First-principles data

- Rb2PdC2 (space group Pnnm): r2SCAN+rVV10 formation enthalpy -0.01 eV/atom
- orthorhombic PdLi$_2$H$_3$ (space group Pmma, orthorhombic): r²SCAN formation enthalpy -0.40 eV/atom
- tetragonal SrLiH$_2$Cl (space group P4mm, tetragonal): r²SCAN formation enthalpy -1.20 eV/atom
- rhombohedral Au$_3$Na$_3$As$_2$ (space group R$\bar{3}$m, rhombohedral): r²SCAN formation enthalpy -0.46 eV/atom
- hexagonal CdAgLa (space group P$\bar{6}$2m, hexagonal): r²SCAN formation enthalpy -0.36 eV/atom
- NaInTe2 (space group I-42d): r2SCAN+rVV10 formation enthalpy -0.71 eV/atom
- orthorhombic zinc nitride fluoride (Zn$_2$NF) (space group Pmc2$_1$, orthorhombic): r²SCAN formation enthalpy -1.01 eV/atom
- Cs2PtTe (space group P-3m1): r2SCAN+rVV10 formation enthalpy -0.66 eV/atom
- tetragonal MgLi$_2$SiPo$_4$ (space group I$\bar{4}$, tetragonal): r²SCAN formation enthalpy -0.51 eV/atom
- tetragonal copper(II) chromite (space group I4$_1$/amd, tetragonal): HSE06 formation enthalpy -1.89 eV/atom [measured: formation enthalpy = -1293.3 kJ/mol, or -1.9149 eV/atom (tetragonal, 298 K)]
- cubic In$_2$ScLiF$_6$ (space group Fm$\bar{3}$m, cubic): HSE06+D3 formation enthalpy -2.90 eV/atom
- trigonal GaZnY (space group P$\bar{3}$m1, trigonal): r²SCAN formation enthalpy -0.62 eV/atom
- trigonal Au$_3$RbSe$_2$ (space group P$\bar{3}$m1, trigonal): r2SCAN+rVV10 formation enthalpy -0.44 eV/atom
- monoclinic divanadium hydride (V$_2$H) (space group C2/m, monoclinic): r²SCAN formation enthalpy -0.18 eV/atom
- monoclinic LaThO$_6$I (space group Pc, monoclinic): r2SCAN+D4 formation enthalpy -2.65 eV/atom
- NiPtCuGa (space group P4/nmm): r²SCAN formation enthalpy -0.37 eV/atom
- Mg(N3)2 (space group Pnnm): r²SCAN formation enthalpy 0.02 eV/atom
- TlTeO2F (space group Cm): r²SCAN formation enthalpy -1.29 eV/atom
- cubic ScMgRbF$_6$ (space group F$\bar{4}$3m, cubic): r²SCAN formation enthalpy -3.85 eV/atom
- trigonal AlHg$_3$OF$_7$ (space group P3m1, trigonal): r2SCAN+D4 formation enthalpy -2.07 eV/atom
- monoclinic mercuric thiocyanate (Hg(SCN)$_2$) (space group C2/m, monoclinic): r2SCAN+D4 formation enthalpy 0.28 eV/atom [measured: formation enthalpy = 48 kcal/mol, or 0.297 eV/atom (thiocyanate, single crystal)]
- tetragonal BiHfH (space group P4/nmm, tetragonal): rev-vdW-DF2 formation enthalpy -0.31 eV/atom
- monoclinic zirconium tritelluride (ZrTe$_3$) (space group P2$_1$/m, monoclinic): LDA formation enthalpy -0.73 eV/atom
- rhombohedral PtCs$_2$Cl$_3$F$_3$ (space group R3m, rhombohedral): r2SCAN+rVV10 formation enthalpy -1.97 eV/atom